First-principles data

compound & space group & system & theory & remark & result \\
\hline
amorphous In-Ga-Zn oxide (In:Ga:Zn = 10:1:1) & - & O atom (bonded to 3 In and 1 Ga; 3.59 Å from the defect) at interstitial H (charge -1; as a hydroxyl; nearest metals In at 2.7 Å, In at 2.8 Å, In at 2.8 Å, In at 3.0 Å and In at 3.0 Å) & DFT-r2SCAN & such values missed their lab check; a learned potential made the glass; metals trap two of the electrons, and in HSE06 such forms are almost never as stable as charge +1; includes a lasting rearrangement of the glass & quadrupole coupling C_Q of ¹⁷O -1.52 MHz; field-gradient asymmetry η 0.81 \\
monoclinic hafnia & P2$_1$/c, #14 & fluorine–barium complex (F$_{\mathrm{O}}$–Ba$_{\mathrm{Hf}}$), oxygen site having 3 hafnium neighbours, mean distance 2.08 Å, excess of spin-up over spin-down worth 0 μB at charge +1 and 1 μB at charge 0 & DD-r²SCAN & one charge is never the lowest (negative U); such values missed their lab check & effective phonon energy (charge +1, along the +1/0 configuration coordinate) 48 meV; relaxation energy (charge 0, from the geometry of charge +1) 4.17 eV; Huang Rhys factor (charge 0, from the geometry of charge +1) 130; effective phonon energy (charge 0, along the +1/0 configuration coordinate) 31 meV \\
diamond cubic silicon & Fd-3m, #227 & sodium–platinum complex (Na$_{\mathrm{i}}$–Pt$_{\mathrm{Si}}$), charge 0, spin 1/2, about C1 symmetry, nucleus: Na with 9 Si at 2.51 to 2.83 Å and 1 Pt at 2.67 Å, part of the defect, 2.67 Å from the atom with the most spin & DD-PBE0 on HSE06 geometries & the ground state is unsure & quadrupole coupling eQVzz/h of ²³Na -0.94 MHz; net spin on the atom (in its Voronoi cell) 0.008 electrons \\
amorphous SiBCN with 8% H (modelled as Si28B24N54C8H10) & - & one NO molecule & transition-state theory on rev-vdW-DF2 on r²SCAN+rVV10 geometries & not checked against measurements; the glass is a bond-switching model; the search can miss sites where the gas takes an electron or reacts; may hold only below about 10^4 Pa; for the intact gas, which may also react with the glass; may be too low, as a cell with no path isn't counted; uncertain by an order of magnitude or more; a real film may be far more permeable; in some cells what the saddle joins is unconfirmed, or the barrier is only a lower bound for its path, or the top is approximate, as no saddle converged & log10 of the permeability in mol/(m s Pa) (dilute gas, 25 °C, median over 4 cells) -30.0 \\